underdense amorphous InGaZnO4 of density 5.24 g/cm³, O atom (of a hydroxyl; neighbours Ga at 1.86 Å (which has 4 O), Zn at 1.92 Å (4 O); H at 0.982 Å; 0.98 Å from the defect) at interstitial H (charge +1; as a hydroxyl; nearest metals Ga at 2.4 Å, Zn at 2.4 Å, In at 3.1 Å, Ga at 3.3 Å and Ga at 3.3 Å), 1 eV broadening, energy scale calibrated to ZnO's measured peak
functional: r2SCAN with half a core hole
remark: such values missed their lab check; a learned potential made the glass
leading-edge position of the O K-edge XAS at σ_abs = 0.25 Mb: 534.64 eV
E_centroid (O K-edge XAS, 528–548 eV): 540.25 eV
1st peak energy in O K-XANES (of 2 peaks): 539.2 eV
O K-edge NEXAFS peak energy (2nd peak out of 2): 545.9 eV